Calculated properties

Q: What does PBEsol give for Mg6Te5Se in C2/m (remark: doubtful)?
A: The hole mass (harmonic mean over directions) is 0.550 m_e.

Q: What does r²SCAN+D3(BJ) give for C6FI2N3O6 in C2?
A: The hole mass (harmonic mean over directions) is 4.038 m_e.

Q: What does PBEsol give for PbTl2Se2O8 in R-3m (remark: doubtful: two programs disagree under PBEsol)?
A: The hole mass (harmonic mean over directions) is 2.554 m_e.

Task: estimate the PBEsol result for PdRb2O2 in Immm.
Answer: hole mass (harmonic mean over directions) 1.621 m_e, shear modulus (Hill average) 25.66 GPa, Young's modulus (Hill average) 67.24 GPa, Poisson's ratio (Hill average) 0.310 and longitudinal speed of sound in a polycrystal 3.989 km/s

Task: estimate the rVV10 result for CClN in I4mm (P = 3 GPa).
Answer: hole mass (harmonic mean over directions) 1.210 m_e

Task: estimate the PBEsol result for Ba3Bi4O9 in R32.
Answer: hole mass (harmonic mean over directions) 0.474 m_e

Q: What does r2SCAN give for aluminum phosphate in P6222 (remark: doubtful)?
A: The hole mass (harmonic mean over directions) is 2.803 m_e.

Q: What does rev-vdW-DF2 give for W2N3Cl3 in Pm (remark: doubtful)?
A: The hole mass (harmonic mean over directions) is 0.803 m_e.

Task: estimate the PBEsol result for AlKSe2 in I4/mcm (-2.4% (001) biaxial strain).
Answer: hole mass (harmonic mean over directions) 0.746 m_e, median energy of the optical transitions 5.803 eV, energy relative to the unstrained cell 5.779 meV/atom and mean in-plane stress, positive in tension -1.561 GPa

Q: What does LDA give for MnMgSe2 in P-4m2?
A: The hole mass (harmonic mean over directions) is 0.333 m_e, the largest spin moment on one atom is 4.138 μB, the magnetocrystalline anisotropy (positive for an easy axis) is 0.031 meV/atom, the magnetocrystalline anisotropy per volume (positive for an easy axis) is 0.196 MJ/m³ and the orbital moment of the most magnetic element is 0.017 μB.

Q: What does r2SCAN give for Rh3Li2NaS6 in R-3 (uniaxial strain ∥ [0001]: -0.8%)?
A: The hole mass (harmonic mean over directions) is 1.317 m_e, the energy relative to the unstrained cell is 0.268 meV/atom and the uniaxial stress, positive in tension is -0.651 GPa.

Task: estimate the rev-vdW-DF2 result for H3CdSBr3 in P1 (remark: doubtful).
Answer: hole mass (harmonic mean over directions) 0.971 m_e

Q: What does r²SCAN+rVV10 give for Pb5GeO8 in P-1 (+2% (001) biaxial strain) (remark: doubtful)?
A: The hole mass (harmonic mean over directions) is 1.896 m_e.

Task: estimate the r2SCAN result for Mg8SeTe7 in Pmm2 (uniaxial strain ∥ [010]: +1.5%).
Answer: hole mass (harmonic mean over directions) 0.503 m_e, energy relative to the unstrained cell 0.879 meV/atom and uniaxial stress, positive in tension 0.570 GPa

Task: estimate the PBEsol result for NiUSr2O6 in Fm-3m (remark: doubtful).
Answer: hole mass (harmonic mean over directions) 2.057 m_e

Q: What does GLLB-SC give for NaTaF6 in P42/mcm (+6.75% shear strain between [001] and [110])?
A: The hole mass (harmonic mean over directions) is 4.528 m_e.